Simulation summary

r²SCAN run on RhZnIn2 [P63/mmc] (remark: metallic, and in good metals electrons carry most of the heat) finished: bulk over shear modulus = 2.52, longitudinal sound speed = 4.40 km/s, transverse sound speed = 2.24 km/s, mean sound speed = 2.51 km/s, Debye temperature = 284 K, minimum lattice thermal conductivity = 0.71 W/(m K)
r²SCAN run on Mn2Si [I4/mmm] (remark: metallic, and in good metals electrons carry most of the heat) finished: bulk over shear modulus = 1.32, longitudinal sound speed = 6.12 km/s, transverse sound speed = 3.76 km/s, mean sound speed = 4.15 km/s, Debye temperature = 540 K, minimum lattice thermal conductivity = 1.4 W/(m K)
r²SCAN run on SrCaMg2 [Fm-3m] (remark: metallic, and in good metals electrons carry most of the heat) finished: bulk over shear modulus = 1.75, longitudinal sound speed = 4.38 km/s, transverse sound speed = 2.50 km/s, mean sound speed = 2.77 km/s, Debye temperature = 255 K, minimum lattice thermal conductivity = 0.50 W/(m K)
r²SCAN run on ZrTiRh4Zn2 [P4/mmm] (remark: metallic, and in good metals electrons carry most of the heat) finished: bulk over shear modulus = 2.43, longitudinal sound speed = 5.66 km/s, transverse sound speed = 2.92 km/s, mean sound speed = 3.27 km/s, Debye temperature = 398 K, minimum lattice thermal conductivity = 1.1 W/(m K)
r²SCAN run on RuIrGaSi [F-43m] (remark: metallic, and in good metals electrons carry most of the heat) finished: bulk over shear modulus = 2.81, longitudinal sound speed = 5.58 km/s, transverse sound speed = 2.75 km/s, mean sound speed = 3.08 km/s, Debye temperature = 389 K, minimum lattice thermal conductivity = 1.1 W/(m K)
r²SCAN run on Ag5BiS5 [C2/m] (remark: metallic, and in good metals electrons carry most of the heat) finished: bulk over shear modulus = 2.52, longitudinal sound speed = 3.39 km/s, transverse sound speed = 1.73 km/s, mean sound speed = 1.94 km/s, Debye temperature = 210 K, minimum lattice thermal conductivity = 0.50 W/(m K)
r²SCAN run on Ba2LaIrO6 [Fm-3m] finished: bulk over shear modulus = 2.81, longitudinal sound speed = 5.25 km/s, transverse sound speed = 2.58 km/s, mean sound speed = 2.90 km/s, Debye temperature = 344 K, minimum lattice thermal conductivity = 0.92 W/(m K)
r²SCAN run on Sc3MnC4 [Immm] (remark: metallic, and in good metals electrons carry most of the heat) finished: bulk over shear modulus = 1.26, longitudinal sound speed = 8.92 km/s, transverse sound speed = 5.54 km/s, mean sound speed = 6.11 km/s, Debye temperature = 808 K, minimum lattice thermal conductivity = 2.2 W/(m K)
r²SCAN run on Pt3Ge4 [C2/m] (remark: metallic, and in good metals electrons carry most of the heat) finished: bulk over shear modulus = 3.16, longitudinal sound speed = 3.94 km/s, transverse sound speed = 1.86 km/s, mean sound speed = 2.09 km/s, Debye temperature = 239 K, minimum lattice thermal conductivity = 0.63 W/(m K)
r²SCAN run on RbZn4P3 [P4/mmm] finished: bulk over shear modulus = 1.69, longitudinal sound speed = 4.17 km/s, transverse sound speed = 2.40 km/s, mean sound speed = 2.67 km/s, Debye temperature = 289 K, minimum lattice thermal conductivity = 0.66 W/(m K)
r²SCAN run on Y2FeIr4B4 [Fmmm] (remark: metallic, and in good metals electrons carry most of the heat) finished: bulk over shear modulus = 1.72, longitudinal sound speed = 5.68 km/s, transverse sound speed = 3.25 km/s, mean sound speed = 3.61 km/s, Debye temperature = 456 K, minimum lattice thermal conductivity = 1.2 W/(m K)
r²SCAN run on Y3Ag3Al8 [Immm] (remark: metallic, and in good metals electrons carry most of the heat) finished: bulk over shear modulus = 1.62, longitudinal sound speed = 5.71 km/s, transverse sound speed = 3.33 km/s, mean sound speed = 3.69 km/s, Debye temperature = 409 K, minimum lattice thermal conductivity = 0.96 W/(m K)